{"formula": "Sn₂Sb₂Te₅", "sg": "No. 164", "xc": "r²SCAN+rVV10 and r²SCAN", "ν of the strongest IR band [cm⁻¹]": 36, "integrated intensity of the strongest infrared absorption band [km/mol]": 8475, "total intensity of the IR-active modes [km/mol]": 10472, "highest polar LO phonon frequency [cm⁻¹]": 161}